Calculated properties

| formula | case | theory | remark | IAO-derived net atomic charge q(O) in the ground state [e] |
|---|---|---|---|---|
| amorphous SiO2 on amorphous InGaZnO4 (model 2) | O atom (bonded to 2 Si at 1.61 to 1.62 Å with an angle of 138°; 3.1 Å from the defect's centre; 2.3 Å into the amorphous SiO2 from the interface) at an O vacancy with added F (charge +1; 0.5 Å into the amorphous SiO2 from the interface) in a stack | HSE06 | one small model of the interface; includes a wider rearrangement of the stack | -0.92 |
| non-crystalline Al$_2$O$_3$ layer over a non-crystalline In$_3$GaZn$_2$O$_8$ underlayer | O atom (bonded to 1 H at 0.99 Å, 1 Zn at 2.00 Å and 2 In at 2.17 to 2.18 Å; bonded to the added H; 7.3 Å into the amorphous In3GaZn2O8 from the interface) at interstitial H (charge +1; 6.8 Å into the amorphous In3GaZn2O8 from the interface) in a stack | HSE06 | one small model of the interface | -0.85 |
| non-crystalline HfO$_2$ layer over a non-crystalline InGaZn$_4$O$_7$ underlayer | O atom (bonded to 3 Zn at 1.97 to 2.00 Å and 1 In at 2.27 Å; 4.6 Å from the defect's centre; 3.3 Å into the amorphous InGaZn4O7 from the interface) at an O vacancy with added N (charge +1; 0.2 Å into the amorphous HfO2 from the interface) in a stack | HSE06 | one small model of the interface | -1.25 |
| interface model of orthorhombic Hf$_{0.5}$Zr$_{0.5}$O$_2$(100) on a-SiO$_2$ | O atom (bonded to 1 Si at 1.62 Å, 1 Hf at 2.07 Å and 1 Zr at 2.45 Å; 3.1 Å from the defect's centre; 0.1 Å into the orthorhombic Hf0.5Zr0.5O2 from the interface) at an O vacancy with added F (charge -1; 0.7 Å into the orthorhombic Hf0.5Zr0.5O2 from the interface) in a stack | HSE06 | one small model of the interface; the alloy is an ordered stand-in | -0.87 |
| non-crystalline Al$_2$O$_3$ layer over a non-crystalline InGaZn$_4$O$_7$ underlayer | O atom (bonded to 3 Al at 1.83 Å; 2.5 Å from the defect's centre; 5.0 Å into the amorphous Al2O3 from the interface) at an O vacancy with added N (charge -1; 5.3 Å into the amorphous Al2O3 from the interface) in a stack | HSE06 | one small model of the interface | -0.91 |
| SiO$_2$-covered Si(001) (model #2) | O atom (bonded to 2 Si at 1.61 Å with an angle of 128°; 2.3 Å from the defect's centre; 0.1 Å into the amorphous SiO2 from the interface) at a regular Si-Si bond with added Cl (charge 0; spin moment 1 μB; 1.0 Å into the Si from the interface) in a stack | HSE06 | one small model of the interface; the named bond stays whole, and another breaks | -0.92 |
| monoclinic HfO2(001) on amorphous SiO2 | O atom (bonded to 1 Si at 1.62 Å and 2 Hf at 2.08 to 2.52 Å; 2.8 Å from the defect's centre; 0.2 Å into the monoclinic HfO2 from the interface) at an O vacancy (charge -1; spin moment 1 μB; 0.6 Å into the amorphous SiO2 from the interface) in a stack | HSE06 | one small model of the interface | -0.88 |
| Al$_2$O$_3$/cation-terminated In$_{0.5}$Ga$_{0.5}$As(001) | added O atom (bonded to 1 H at 0.96 Å and 1 Ga at 1.83 Å with an angle of 110°; 0.3 Å into the amorphous Al2O3 from the interface) at a Ga dangling bond (backed by two As and one O) with added OH (charge 0; 0.2 Å into the amorphous Al2O3 from the interface) in a stack | HSE06 | one small model of the interface; the alloy is an ordered stand-in | -0.79 |
| nitrided GeO$_2$ layer on (001)-oriented Ge | O atom (bonded to 1 P at 1.60 Å and 1 Ge at 1.75 Å with an angle of 141°; bonded to the added P; 3.5 Å into the amorphous GeO2 from the interface) at a Ge dangling bond (backed by three O) with P in place of the Ge (charge 0; 5.1 Å into the amorphous GeO2 from the interface) in a stack | HSE06 | one small model of the interface | -0.83 |
| non-crystalline HfO$_2$ layer over a non-crystalline In$_2$O$_3$ underlayer | O atom (bonded to 1 N at 1.21 Å and 1 Hf at 2.20 Å with an angle of 124°; bonded to the added N; 0.6 Å into the amorphous In2O3 from the interface) at an O vacancy with added N (charge +5; 0.4 Å into the amorphous In2O3 from the interface) in a stack | HSE06 | one small model of the interface; includes a wider rearrangement of the stack; an unsure alignment; atoms move off their sites; the passivant doesn't stay bonded at the defect; a lower structure may be missing | -0.27 |
| non-crystalline Al$_2$O$_3$ layer over a non-crystalline InGa$_3$Zn$_2$O$_8$ underlayer | O atom (bonded to 1 H at 0.97 Å, 1 Zn at 2.01 Å and 1 Sn at 2.02 Å; bonded to the added H and Sn; 1.5 Å into the amorphous InGa3Zn2O8 from the interface) at Sn on Ga's site with added H (charge +2; 0.6 Å into the amorphous InGa3Zn2O8 from the interface) in a stack | HSE06 | one small model of the interface; includes a wider rearrangement of the stack; an unsure alignment | -0.90 |
| Al$_2$O$_3$/Ge(001) stack | O atom (bonded to 1 Al at 1.86 Å and 2 Ge at 1.91 to 1.93 Å; 4.2 Å from the defect's centre; 0.6 Å into the amorphous Al2O3 from the interface) at a Ge dangling bond (backed by three Ge) with N in place of the Ge (charge -2; 1.2 Å into the Ge from the interface) in a stack | HSE06 | one small model of the interface | -0.77 |
| non-crystalline HfO$_2$ layer over a non-crystalline InGa$_3$Zn$_2$O$_8$ underlayer | O atom (bonded to 2 Ga at 1.86 to 1.93 Å and 1 Hf at 2.09 Å; 2.9 Å from the defect's centre; 0.7 Å into the amorphous InGa3Zn2O8 from the interface) at a Ga vacancy with added 2 H (charge -1; 2.9 Å into the amorphous InGa3Zn2O8 from the interface) in a stack | HSE06 | one small model of the interface; includes a wider rearrangement of the stack | -0.80 |
| Si4O5N2 on Si(001) | O atom (bonded to 2 Si at 1.63 to 1.65 Å with an angle of 168°; 5.4 Å from the defect's centre; 0.5 Å into the amorphous Si4O5N2 from the interface) at an N vacancy (charge -1; 1.6 Å into the amorphous Si4O5N2 from the interface) in a stack | HSE06 | one small model of the interface | -0.88 |
| non-crystalline Al$_2$O$_3$ layer over a non-crystalline InGaZnO$_4$ underlayer | O atom (bonded to 1 H at 1.02 Å and 1 N at 1.36 Å with an angle of 106°; bonded to the added H and N; 3.6 Å into the amorphous InGaZnO4 from the interface) at N on O's site with added H (charge +5; spin moment 1 μB; 3.7 Å into the amorphous InGaZnO4 from the interface) in a stack | HSE06 | one small model of the interface; includes a wider rearrangement of the stack; an unsure alignment; atoms move off their sites | -0.41 |
| amorphous HfO2 on amorphous InGaZnO4 | O atom (bonded to 3 Ga at 1.88 to 2.00 Å; 2.9 Å from the defect's centre; 4.8 Å into the amorphous InGaZnO4 from the other interface) at an O vacancy (charge 0; 6.5 Å into the amorphous InGaZnO4 from the interface) in a stack | HSE06 | one small model of the interface | -0.76 |
| non-crystalline Al$_2$O$_3$ layer over a non-crystalline SiO$_2$ underlayer | O atom (bonded to 2 Si at 1.60 to 1.61 Å with an angle of 150°; 2.4 Å from the defect's centre; 6.4 Å into the amorphous SiO2 from the other interface) at an O vacancy (charge 0; 5.9 Å into the amorphous SiO2 from the interface) in a stack | HSE06 | one small model of the interface | -0.92 |